Compound  Space group  Method  Remark  Onset of direct absorption at 1 per μm [eV]  Computed onset above band gap [eV]  Onset of direct absorption at 10 per μm [eV]  Direct absorption at 589 nm [per μm]  Efficiency of an ideal solar cell 0.5 μm thick by direct absorption [%]
CuCaSF  P4/nmm, tetragonal  r2SCAN shifted to the HSE06 gap  -  2.95  0.05  3.81  0.00  4.9
CaTl<sub>2</sub>P<sub>4</sub>O<sub>12</sub>  I-4, tetragonal  r2SCAN shifted to the HSE06 gap  -  5.87  0.32  5.88  0.00  0.0
TmSeO<sub>3</sub>Cl  Pnma, orthorhombic  r2SCAN shifted to the HSE06 gap  4f levels left out  6.09  0.08  6.13  0.00  0.0
ordered NaAlSe<sub>1.5</sub>S<sub>0.5</sub>  C2, monoclinic  r2SCAN+rVV10 shifted to the HSE06 gap  -  4.05  0.14  4.97  0.00  0.0
C<sub>13</sub>H<sub>21</sub>NO<sub>3</sub>  P2<sub>1</sub>, monoclinic  r2SCAN+rVV10 shifted to the HSE06 gap  -  4.85  0.01  7.01  0.00  0.0
CeAs<sub>2</sub>O<sub>6</sub>F<sub>2</sub>  P-3m1, trigonal  r2SCAN+rVV10 shifted to the HSE06 gap  -  3.77  0.21  3.93  0.00  0.3
AgCeBaS<sub>3</sub>  Cmcm, orthorhombic  r2SCAN+rVV10 shifted to the HSE06 gap  -  3.18  0.51  4.99  0.00  2.3
Dy<sub>4</sub>Si<sub>3</sub>S<sub>12</sub>  P2<sub>1</sub>/c, monoclinic  r2SCAN shifted to the HSE06 gap  4f levels left out  3.51  0.22  4.21  0.00  1.2
Ba<sub>5</sub>HB<sub>3</sub>O<sub>9</sub>  C222<sub>1</sub>, orthorhombic  r2SCAN shifted to the HSE06 gap  -  5.20  0.09  5.57  0.00  0.0
LiCa<sub>2</sub>Mn<sub>2</sub>Si<sub>5</sub>O<sub>15</sub>H  P-1, triclinic  r2SCAN+U shifted to the HSE06 gap  -  6.00  1.19  7.63  0.00  0.0
CaCl<sub>2</sub>  Pbca, orthorhombic  r2SCAN shifted to the HSE06 gap  -  7.16  0.06  7.41  0.00  0.0
C<sub>16</sub>H<sub>21</sub>NO<sub>2</sub>  P2<sub>1</sub>, monoclinic  r2SCAN+rVV10 shifted to the HSE06 gap  -  5.00  0.12  5.77  0.00  0.0
Mn2Cl3F  C2/m  r2SCAN+U+rVV10 shifted to the HSE06 gap  -  5.45  0.51  6.48  0.00  0.0
KV2AsO8  C2/m  r2SCAN shifted to the HSE06 gap  -  4.40  0.34  4.91  0.00  0.0
YSiBO<sub>5</sub>  P3<sub>1</sub>21, trigonal  r2SCAN shifted to the HSE06 gap  -  6.83  0.09  7.96  0.00  0.0
TiBi<sub>2</sub>CaO<sub>6</sub>  R3, rhombohedral  r2SCAN shifted to the HSE06 gap + spin-orbit coupling  -  3.58  0.00  3.62  0.00  1.0
C<sub>22</sub>H<sub>8</sub>F<sub>8</sub>  P-1, triclinic  r2SCAN+rVV10 shifted to the HSE06 gap  -  3.58  0.15  3.63  0.00  0.8
Mo<sub>2</sub>CrRbO<sub>8</sub>  P-3m1, trigonal  r2SCAN+U shifted to the HSE06 gap  -  4.46  0.27  4.58  0.00  0.0
C<sub>7</sub>H<sub>5</sub>N<sub>3</sub>OS  P2<sub>1</sub>/c, monoclinic  r2SCAN+rVV10 shifted to the HSE06 gap  -  3.38  0.02  3.45  0.00  1.8
LaH<sub>2</sub>At  Pmmn, orthorhombic  r2SCAN shifted to the HSE06 gap  -  3.06  0.28  3.25  0.00  3.5
C<sub>6</sub>O<sub>3</sub>N<sub>6</sub>  P6<sub>3</sub>/m, hexagonal  r2SCAN+rVV10 shifted to the HSE06 gap  -  3.68  0.13  4.08  0.00  0.6
AgSbSiO5  Pnna  r2SCAN shifted to the HSE06 gap  -  4.53  0.93  5.88  0.00  0.1
CaNb<sub>2</sub>O<sub>11</sub>P<sub>2</sub>  C2/c, monoclinic  r2SCAN shifted to the HSE06 gap  -  4.37  0.23  4.55  0.00  0.0
C<sub>11</sub>H<sub>9</sub>ClN<sub>4</sub>OS<sub>2</sub>  P-1, triclinic  r2SCAN+rVV10 shifted to the HSE06 gap  -  3.68  0.02  3.68  0.00  0.6